Simulation summary

With r2SCAN+rVV10, we obtain for BaIn2PaBr8 in #10 a m_e* of 16.00 m_0.